Simulation summary

| Formula | Symmetry | Case | Method | N(E) within ~0.4 eV of E$_F$ [states/eV per atom] |
|---|---|---|---|---|
| rhombohedral V$_2$Mn$_3$CoSi$_2$ | R3m | neutral manganese-site vacancy (site 1 of 3), 32-atom cell | DFT-PBEsol | 0.565 |
| tetragonal PtIn$_5$ | I4/mcm | - | vdW-DF-C09 | 0.289 |